formula; case; theory; remark; result
free-standing (-111) slab of monoclinic (P21/c) Hf0.5Zr0.5O2 with 3 cation layers; Hf/Zr in alternate layers, double-sided adsorption, 4 H2O per side, cell area 44 Å²; r²SCAN+rVV10; not checked against measurements; "mean bond distance from surface O to its 3 nearest-neighbor cations 2.13 Å; average net atomic charge (Bader) of surface oxygen with 3 cation neighbors -1.32 e; mean bond distance from surface O to its 4 nearest-neighbor cations 2.19 Å; average net atomic charge (Bader) of surface oxygen with 4 cation neighbors -1.35 e; mean metal–ligand bond length of surface OH species attached to 1 metal centre 2.16 Å; net Bader charge averaged over surface OH units each bonded to 1 metal ion -0.69 e"
CH2CHCH2 adsorbed on the Co (0001) facet; -; rev-vdW-DF2; -; "net adsorbate charge (Bader partitioning of the electron density) -0.52 e; change in work function due to adsorption of one adsorbate per 0.85 nm² -0.85 eV; largest harmonic frequency of the adsorbed species 3055 cm^-1"